RuCp2 adsorbed on bare 4H-SiC(11-20), coverage 0.93 × 10¹⁴ cm⁻², molecular state
functional: r²SCAN+rVV10
remark: partly dissociated, with a bond stretched by over 18%
maximum adsorption-induced C–H bond length change: 0.025 angstrom